Task: estimate the r2SCAN+U fit to orders result for NiC2O4 [P21/c].
Answer: width of the magnon spectrum from mapping the energies of magnetic orders onto a spin model 18 meV, Curie-Weiss temperature from energy mapping -67 K, magnon speed from a fit to the energies of magnetic configurations 10.5 km s⁻¹ and mean-field Néel temperature T_N from energy mapping 69 K

Q: What does r2SCAN+rVV10 fit to orders give for RbNiBr3 [Pm-3m]?
A: The width of the magnon spectrum from mapping the energies of magnetic orders onto a spin model is 229 meV, the Curie-Weiss temperature from energy mapping is -1167 K and the magnon speed from a fit to the energies of magnetic configurations is 101.0 km s⁻¹.
In experiments on RbNiBr3 (P63/mmc), the Curie-Weiss temperature is -156 K.